Computed values

DFT (r2SCAN) predicts that VNi4Pt [F-43m, No. 216] has an absorption of a small sphere in water (400 to 700 nm) of 11 μm²/μm³ and an absorption of a small sphere in water (700 to 1350 nm) of 2.5 μm²/μm³.